- chromium diselenide (CrSe2), atomically thin sheet, uniaxially strained in-plane by +2%, normal to a shortest lattice vector: DFT (LDA) calculated band gap 0.00 eV
- PbBi2ZrO6 in R3, R3 order with 80% unlike pairs: hybrid DFT (HSE06) calculated band gap 2.93 eV
- CoMgO2 in P3m1: r²SCAN+rVV10 (remark: not the ground state) calculated band gap 0.99 eV
- pilsenite (Bi4Te3), (0001) in-plane biaxial strain of -3%: DFT (PBE) calculated band gap 0.00 eV
- Cd3Mg3SeTe5 in P3m1, [11-20], [1-100] shear strain component = +4.5%: SCAN calculated band gap 1.41 eV
- indium monosulfide (InS), atomically thin sheet: hybrid DFT (HSE06) calculated band gap 2.94 eV
- BiNbO6Pb2 in Amm2, (010) in-plane biaxial strain of -1%: mBJ calculated band gap 2.55 eV
- ScZrRu3Ni3 in P-4m2: optB88-vdW calculated band gap 0.00 eV
- Mg3CdHgSSe4 in Pm, -1.2% biaxial strain in the (001) plane: HSE06@PBE calculated band gap 1.55 eV
- Al2O6SrZr in R32: PBE0 calculated band gap 5.89 eV
- LiO4V2 spinel, starting from the Imma phase: vdW-DF calculated band gap 0.00 eV
- WMo3Se3Te5 in Pm: r²SCAN+D3(BJ) calculated band gap 0.00 eV